Si(CH3)F2–OSiH3 + HF (aqueous Si–O cleavage, low-k organosilicate cluster model), 3 further explicit waters, etchant at 1 mol/L, an alternative to the lowest path found, associative path
functional: DLPNO-CCSD(T)/CBS//B3LYP-D4 plus ωB97M-V/SMD solvation
remark: this method missed its lab check
free energy of activation ΔG_act (25 °C, max. rise from reactants or any prior minimum): 63.7 kJ/mol